Computed values

r²SCAN run on amorphous oxide of Ga and Zn in the atomic ratio 1:1, Ga atom (neighbours O at 1.81, 1.83, 1.85 and 1.86 Å; nearest metal Zn at 3.05 Å; 4.11 Å from the defect) at an O vacancy (charge +1; the missing O was bonded to 2 Ga and 1 Zn; nearest metals Ga at 1.9 Å, Zn at 2.2 Å, Ga at 2.9 Å, Ga at 3.0 Å and Ga at 3.6 Å) (remark: not checked against measurements; a learned potential made the glass; this method's Ga and In couplings were 30 to 70% too small in two measured radicals; the isotropic part lacks core polarization; this form is never the stable one in HSE06) finished: ⁶⁹Ga isotropic HFC constant = -24.4 MHz, smallest-magnitude principal component of the ⁶⁹Ga HFC tensor = -23.3 MHz, ⁶⁹Ga hyperfine coupling Ayy (intermediate-magnitude principal value) = -24.6 MHz, ⁶⁹Ga hyperfine principal value (largest in magnitude) = -25.2 MHz
LAK on r2SCAN geometries run on amorphous oxide of In and Ga in the atomic ratio 1:5, Ga atom (neighbours O at 1.83, 1.85 and 1.90 Å; nearest metal Ga at 3.15 Å; 1.72 Å from the defect) at an O vacancy (charge +1; the missing O was bonded to 3 Ga; nearest metals Ga at 1.7 Å, Ga at 1.8 Å, Ga at 2.3 Å, Ga at 2.7 Å and Ga at 3.4 Å) (remark: not checked against measurements; a learned potential made the glass; the structure isn't a minimum in HSE06; the isotropic part lacks core polarization; this form is never the stable one in HSE06) finished: ⁶⁹Ga isotropic HFC constant = 709 MHz, smallest-magnitude principal component of the ⁶⁹Ga HFC tensor = 665 MHz, ⁶⁹Ga hyperfine coupling Ayy (intermediate-magnitude principal value) = 668 MHz, ⁶⁹Ga hyperfine principal value (largest in magnitude) = 793 MHz
r²SCAN run on amorphous In-Ga-Zn oxide (In:Ga:Zn = 1:1:2), Ga atom (neighbours O at 1.83, 1.83 and 1.85 Å; nearest metal Zn at 2.88 Å; 1.82 Å from the defect) with the most spin in its sphere at an O vacancy (charge +1; the missing O was bonded to 1 In and 2 Ga; nearest metals Ga at 1.8 Å, Ga at 1.8 Å, In at 2.3 Å, Zn at 3.1 Å and Ga at 3.4 Å) (remark: not checked against measurements; a learned potential made the glass; this method's Ga and In couplings were 30 to 70% too small in two measured radicals; the isotropic part lacks core polarization; this form is never the stable one in HSE06) finished: ⁶⁹Ga isotropic HFC constant = 873 MHz, smallest-magnitude principal component of the ⁶⁹Ga HFC tensor = 823 MHz, ⁶⁹Ga hyperfine coupling Ayy (intermediate-magnitude principal value) = 827 MHz, ⁶⁹Ga hyperfine principal value (largest in magnitude) = 969 MHz
HSE06 on r2SCAN geometries run on amorphous oxide of Ga and Zn in the atomic ratio 1:2, Ga atom (neighbours O at 1.85, 1.86 and 1.87 Å; nearest metal Zn at 2.56 Å; 2.63 Å from the defect) with the most spin in its sphere at an O vacancy holding one H (charge 0; as H on metal; the missing O was bonded to 1 Ga and 2 Zn; nearest metals Zn at 1.4 Å, Zn at 2.0 Å, Ga at 2.6 Å, Ga at 3.2 Å and Zn at 3.5 Å) (remark: not checked against measurements; a learned potential made the glass; this method's Ga and In couplings were 30 to 70% too small in two measured radicals; the isotropic part lacks core polarization; this form is never the stable one in HSE06) finished: ⁶⁹Ga isotropic HFC constant = 1467 MHz, smallest-magnitude principal component of the ⁶⁹Ga HFC tensor = 1394 MHz, ⁶⁹Ga hyperfine coupling Ayy (intermediate-magnitude principal value) = 1401 MHz, ⁶⁹Ga hyperfine principal value (largest in magnitude) = 1607 MHz
LAK on r2SCAN geometries run on amorphous In-Ga-Zn oxide (In:Ga:Zn = 2:3:1), Ga atom (neighbours O at 1.82, 1.86, 1.86 and 1.86 Å; nearest metal In at 3.04 Å; 4.83 Å from the defect) at an O vacancy (charge +1; the missing O was bonded to 1 In, 2 Ga and 1 Zn; nearest metals Ga at 1.8 Å, Ga at 2.3 Å, In at 2.3 Å, Zn at 2.8 Å and Ga at 3.4 Å) (remark: not checked against measurements; a learned potential made the glass; the isotropic part lacks core polarization; this form is never the stable one in HSE06) finished: ⁶⁹Ga isotropic HFC constant = 43.8 MHz, smallest-magnitude principal component of the ⁶⁹Ga HFC tensor = 41.2 MHz, ⁶⁹Ga hyperfine coupling Ayy (intermediate-magnitude principal value) = 41.6 MHz, ⁶⁹Ga hyperfine principal value (largest in magnitude) = 48.6 MHz
HSE06 on r2SCAN geometries run on amorphous In-Ga oxide (In:Ga = 1:1), Ga atom (neighbours O at 1.84, 1.88, 1.88 and 1.90 Å; nearest metal Ga at 3.07 Å; 4.72 Å from the defect) at an O vacancy (charge +1; the missing O was bonded to 3 Ga; nearest metals Ga at 1.8 Å, Ga at 2.5 Å, Ga at 2.7 Å, In at 3.0 Å and Ga at 3.3 Å) (remark: not checked against measurements; a learned potential made the glass; it may ionize in a larger cell; this method's Ga and In couplings were 30 to 70% too small in two measured radicals; the isotropic part lacks core polarization; this form is never the stable one in HSE06) finished: ⁶⁹Ga isotropic HFC constant = 151 MHz, smallest-magnitude principal component of the ⁶⁹Ga HFC tensor = 148 MHz, ⁶⁹Ga hyperfine coupling Ayy (intermediate-magnitude principal value) = 148 MHz, ⁶⁹Ga hyperfine principal value (largest in magnitude) = 158 MHz
r²SCAN run on glassy Ga2O3, Ga atom (neighbours O at 1.85, 1.86 and 1.90 Å; nearest metal Ga at 2.87 Å; 1.68 Å from the defect) with the most spin in its sphere at an O vacancy (charge +1; the missing O was bonded to 3 Ga; nearest metals Ga at 1.7 Å, Ga at 2.0 Å, Ga at 2.3 Å, Ga at 3.1 Å and Ga at 3.6 Å) (remark: not checked against measurements; a learned potential made the glass; this method's Ga and In couplings were 30 to 70% too small in two measured radicals; the isotropic part lacks core polarization; this form is never the stable one in HSE06) finished: ⁶⁹Ga isotropic HFC constant = 1937 MHz, smallest-magnitude principal component of the ⁶⁹Ga HFC tensor = 1869 MHz, ⁶⁹Ga hyperfine coupling Ayy (intermediate-magnitude principal value) = 1876 MHz, ⁶⁹Ga hyperfine principal value (largest in magnitude) = 2067 MHz
HSE06 on r2SCAN geometries run on a-In–Ga–Zn–O with cation ratio In:Ga:Zn = 1:3:2, Ga atom (neighbours O at 1.78, 1.81 and 1.83 Å; nearest metal In at 2.95 Å; 3.72 Å from the defect) at an O vacancy holding one H (charge 0; as H on metal; the missing O was bonded to 1 In, 1 Ga and 1 Zn; nearest metals Zn at 1.9 Å, In at 2.2 Å, Ga at 2.9 Å, Zn at 3.3 Å and Zn at 3.7 Å) (remark: not checked against measurements; a learned potential made the glass; this method's Ga and In couplings were 30 to 70% too small in two measured radicals; the isotropic part lacks core polarization; this form is never the stable one in HSE06) finished: ⁶⁹Ga isotropic HFC constant = 526 MHz, smallest-magnitude principal component of the ⁶⁹Ga HFC tensor = 476 MHz, ⁶⁹Ga hyperfine coupling Ayy (intermediate-magnitude principal value) = 478 MHz, ⁶⁹Ga hyperfine principal value (largest in magnitude) = 625 MHz
r²SCAN run on amorphous In-Ga-Zn oxide (In:Ga:Zn = 5:1:3), Ga atom (neighbours O at 1.82, 1.83 and 1.88 Å; nearest metal Ga at 3.04 Å; 1.84 Å from the defect) with the most spin in its sphere at an O vacancy (charge +1; the missing O was bonded to 1 Ga and 2 Zn; nearest metals Ga at 1.8 Å, Zn at 2.0 Å, Zn at 2.2 Å, In at 2.9 Å and Ga at 3.4 Å) (remark: not checked against measurements; a learned potential made the glass; this method's Ga and In couplings were 30 to 70% too small in two measured radicals; the isotropic part lacks core polarization; this form is never the stable one in HSE06) finished: ⁶⁹Ga isotropic HFC constant = 903 MHz, smallest-magnitude principal component of the ⁶⁹Ga HFC tensor = 852 MHz, ⁶⁹Ga hyperfine coupling Ayy (intermediate-magnitude principal value) = 854 MHz, ⁶⁹Ga hyperfine principal value (largest in magnitude) = 1003 MHz
HSE06 on r2SCAN geometries run on amorphous oxide of Ga and Zn in the atomic ratio 5:1, Ga atom (neighbours O at 1.81, 1.84, 1.86 and 1.87 Å; nearest metal Ga at 3.05 Å; 2.39 Å from the defect) at interstitial H (charge 0; as H on metal; nearest metals Ga at 2.0 Å, Ga at 2.4 Å, Ga at 2.9 Å, Ga at 3.0 Å and Ga at 3.0 Å) (remark: a learned potential made the glass; this method's Ga and In couplings were 30 to 70% too small in two measured radicals; the isotropic part lacks core polarization; this form is never the stable one in HSE06) finished: ⁶⁹Ga isotropic HFC constant = -37.8 MHz, smallest-magnitude principal component of the ⁶⁹Ga HFC tensor = -36.6 MHz, ⁶⁹Ga hyperfine coupling Ayy (intermediate-magnitude principal value) = -37.9 MHz, ⁶⁹Ga hyperfine principal value (largest in magnitude) = -38.9 MHz
r²SCAN run on a-In–Ga–Zn–O with cation ratio In:Ga:Zn = 3:1:1, Ga atom (neighbours O at 1.86, 1.87, 1.88 and 1.89 Å; nearest metal Ga at 2.98 Å; 3.97 Å from the defect) at an O vacancy holding one H (charge 0; as H on metal; the missing O was bonded to 2 In, 1 Ga and 1 Zn; nearest metals In at 2.0 Å, In at 2.1 Å, In at 2.5 Å, Zn at 2.6 Å and Ga at 3.2 Å) (remark: not checked against measurements; a learned potential made the glass; this method's Ga and In couplings were 30 to 70% too small in two measured radicals; the isotropic part lacks core polarization; this form is never the stable one in HSE06) finished: ⁶⁹Ga isotropic HFC constant = 47.5 MHz, smallest-magnitude principal component of the ⁶⁹Ga HFC tensor = 44.1 MHz, ⁶⁹Ga hyperfine coupling Ayy (intermediate-magnitude principal value) = 44.4 MHz, ⁶⁹Ga hyperfine principal value (largest in magnitude) = 54.0 MHz
r²SCAN run on a-In–Ga–Zn–O with cation ratio In:Ga:Zn = 1:4:1, Ga atom (neighbours O at 1.90, 1.90, 1.94, 1.95 and 1.95 Å; nearest metal Ga at 2.89 Å; 4.53 Å from the defect) at an O vacancy (charge +1; the missing O was bonded to 1 In, 2 Ga and 1 Zn; nearest metals Ga at 1.7 Å, Zn at 2.0 Å, Ga at 2.3 Å, In at 2.4 Å and Ga at 3.5 Å) (remark: not checked against measurements; a learned potential made the glass; this method's Ga and In couplings were 30 to 70% too small in two measured radicals; the isotropic part lacks core polarization; this form is never the stable one in HSE06) finished: ⁶⁹Ga isotropic HFC constant = 60.4 MHz, smallest-magnitude principal component of the ⁶⁹Ga HFC tensor = 57.8 MHz, ⁶⁹Ga hyperfine coupling Ayy (intermediate-magnitude principal value) = 58.2 MHz, ⁶⁹Ga hyperfine principal value (largest in magnitude) = 65.3 MHz
r²SCAN run on amorphous In-Ga-Zn oxide (In:Ga:Zn = 1:3:6), Ga atom (neighbours O at 1.79, 1.82, 1.86 and 1.89 Å; nearest metal Zn at 2.78 Å; 2.76 Å from the defect) at interstitial H (charge 0; as H on metal; nearest metals Zn at 1.8 Å, Ga at 2.8 Å, Zn at 2.9 Å, Zn at 3.0 Å and Zn at 3.2 Å) (remark: a learned potential made the glass; the structure isn't a minimum in HSE06; this method's Ga and In couplings were 30 to 70% too small in two measured radicals; the isotropic part lacks core polarization; this form is never the stable one in HSE06) finished: ⁶⁹Ga isotropic HFC constant = -22.0 MHz, smallest-magnitude principal component of the ⁶⁹Ga HFC tensor = -21.5 MHz, ⁶⁹Ga hyperfine coupling Ayy (intermediate-magnitude principal value) = -22.0 MHz, ⁶⁹Ga hyperfine principal value (largest in magnitude) = -22.5 MHz
LAK on r2SCAN geometries run on amorphous oxide of Ga and Zn in the atomic ratio 2:1, Ga atom (neighbours O at 1.83, 1.85, 1.85 and 1.89 Å; nearest metal Ga at 3.13 Å; 4.19 Å from the defect) at an O vacancy (charge +1; the missing O was bonded to 3 Ga; nearest metals Ga at 1.8 Å, Ga at 1.8 Å, Ga at 2.6 Å, Ga at 3.5 Å and Ga at 3.5 Å) (remark: not checked against measurements; a learned potential made the glass; the isotropic part lacks core polarization; this form is never the stable one in HSE06) finished: ⁶⁹Ga isotropic HFC constant = 27.0 MHz, smallest-magnitude principal component of the ⁶⁹Ga HFC tensor = 25.3 MHz, ⁶⁹Ga hyperfine coupling Ayy (intermediate-magnitude principal value) = 25.6 MHz, ⁶⁹Ga hyperfine principal value (largest in magnitude) = 30.1 MHz
LAK on r2SCAN geometries run on amorphous oxide of Ga and Zn in the atomic ratio 1:5, Ga atom (neighbours O at 1.82, 1.83 and 1.91 Å; nearest metal Zn at 2.52 Å; 4.7 Å from the defect) with the most spin in its sphere at an O vacancy holding one H (charge 0; as H on metal; the missing O was bonded to 1 Ga and 3 Zn; nearest metals Ga at 1.7 Å, Zn at 2.2 Å, Zn at 2.3 Å, Zn at 2.7 Å and Zn at 3.3 Å) (remark: not checked against measurements; a learned potential made the glass; it may ionize in a larger cell; the isotropic part lacks core polarization; this form is never the stable one in HSE06) finished: ⁶⁹Ga isotropic HFC constant = 1793 MHz, smallest-magnitude principal component of the ⁶⁹Ga HFC tensor = 1716 MHz, ⁶⁹Ga hyperfine coupling Ayy (intermediate-magnitude principal value) = 1718 MHz, ⁶⁹Ga hyperfine principal value (largest in magnitude) = 1944 MHz
HSE06 on r2SCAN geometries run on a-InGaZnO4 (low density, 5.53 g/cc), Ga atom (neighbours O at 1.82, 1.82, 1.89 and 1.89 Å; nearest metal Zn at 2.90 Å; 4.36 Å from the defect) at interstitial H (charge 0; as H on metal; nearest metals Zn at 1.8 Å, In at 2.2 Å, In at 3.0 Å, Zn at 3.1 Å and Zn at 3.3 Å) (remark: a learned potential made the glass; the structure isn't a minimum in HSE06; this method's Ga and In couplings were 30 to 70% too small in two measured radicals; the isotropic part lacks core polarization; this form is never the stable one in HSE06) finished: ⁶⁹Ga isotropic HFC constant = 12.8 MHz, smallest-magnitude principal component of the ⁶⁹Ga HFC tensor = 10.9 MHz, ⁶⁹Ga hyperfine coupling Ayy (intermediate-magnitude principal value) = 11.1 MHz, ⁶⁹Ga hyperfine principal value (largest in magnitude) = 16.6 MHz
r²SCAN run on a-In–Ga–Zn–O with cation ratio In:Ga:Zn = 3:2:1, Ga atom (neighbours O at 1.80, 1.80 and 1.87 Å; nearest metal In at 2.99 Å; 2.08 Å from the defect) at an O vacancy (charge +1; the missing O was bonded to 1 In and 2 Ga; nearest metals Ga at 1.8 Å, Ga at 2.1 Å, In at 2.6 Å, Ga at 3.3 Å and Zn at 3.6 Å) (remark: not checked against measurements; a learned potential made the glass; it may ionize in a larger cell; this method's Ga and In couplings were 30 to 70% too small in two measured radicals; the isotropic part lacks core polarization; this form is never the stable one in HSE06) finished: ⁶⁹Ga isotropic HFC constant = 344 MHz, smallest-magnitude principal component of the ⁶⁹Ga HFC tensor = 325 MHz, ⁶⁹Ga hyperfine coupling Ayy (intermediate-magnitude principal value) = 328 MHz, ⁶⁹Ga hyperfine principal value (largest in magnitude) = 379 MHz
LAK on r2SCAN geometries run on amorphous In-Ga oxide (In:Ga = 2:1), Ga atom (neighbours O at 1.86, 1.86, 1.86 and 2.15 Å; nearest metal Ga at 2.88 Å; 1.82 Å from the defect) at an O vacancy (charge +1; the missing O was bonded to 2 In and 2 Ga; nearest metals Ga at 1.8 Å, Ga at 1.9 Å, In at 2.6 Å, In at 2.9 Å and Ga at 3.4 Å) (remark: not checked against measurements; a learned potential made the glass; the isotropic part lacks core polarization; this form is never the stable one in HSE06) finished: ⁶⁹Ga isotropic HFC constant = 299 MHz, smallest-magnitude principal component of the ⁶⁹Ga HFC tensor = 269 MHz, ⁶⁹Ga hyperfine coupling Ayy (intermediate-magnitude principal value) = 270 MHz, ⁶⁹Ga hyperfine principal value (largest in magnitude) = 359 MHz
LAK on r2SCAN geometries run on a-In–Ga–Zn–O with cation ratio In:Ga:Zn = 1:2:1, Ga atom (neighbours O at 1.80, 1.90, 1.92, 2.02 and 2.20 Å; H at 2.19 Å; nearest metal In at 2.99 Å; 2.19 Å from the defect) at interstitial H (charge 0; as H on metal; nearest metals Zn at 1.8 Å, Ga at 2.2 Å, In at 3.2 Å, In at 3.3 Å and Ga at 3.3 Å) (remark: a learned potential made the glass; the structure isn't a minimum in HSE06; the isotropic part lacks core polarization; this form is never the stable one in HSE06) finished: ⁶⁹Ga isotropic HFC constant = -107 MHz, smallest-magnitude principal component of the ⁶⁹Ga HFC tensor = -98.0 MHz, ⁶⁹Ga hyperfine coupling Ayy (intermediate-magnitude principal value) = -110 MHz, ⁶⁹Ga hyperfine principal value (largest in magnitude) = -114 MHz
HSE06 on r2SCAN geometries run on amorphous oxide of In and Ga in the atomic ratio 1:2, metal with the most spin at an O vacancy (charge +1) (remark: not checked against measurements; a learned potential made the glass; this method's Ga and In couplings were 30 to 70% too small in two measured radicals; the isotropic part lacks core polarization; such forms are almost never the stable ones; some sites may ionize in a larger cell) finished: isotropic ⁶⁹Ga hyperfine coupling (highest of 19 sites where that is Ga) = 4036 MHz, scatter (1σ) of the isotropic ⁶⁹Ga hyperfine coupling (over 19 sites where that is Ga) = 841 MHz
HSE06 on r2SCAN geometries run on a-In–Ga–Zn–O with cation ratio In:Ga:Zn = 1:1:4, Ga atom (neighbours O at 1.84, 1.84 and 1.89 Å; nearest metal Zn at 2.91 Å; 1.83 Å from the defect) with the most spin in its sphere at an O vacancy (charge +1; the missing O was bonded to 2 Ga and 2 Zn; nearest metals Ga at 1.8 Å, Ga at 1.9 Å, Zn at 2.5 Å, Zn at 2.7 Å and Zn at 3.3 Å) (remark: not checked against measurements; a learned potential made the glass; it may ionize in a larger cell; this method's Ga and In couplings were 30 to 70% too small in two measured radicals; the isotropic part lacks core polarization; this form is never the stable one in HSE06) finished: ⁶⁹Ga isotropic HFC constant = 2084 MHz, smallest-magnitude principal component of the ⁶⁹Ga HFC tensor = 2022 MHz, ⁶⁹Ga hyperfine coupling Ayy (intermediate-magnitude principal value) = 2025 MHz, ⁶⁹Ga hyperfine principal value (largest in magnitude) = 2204 MHz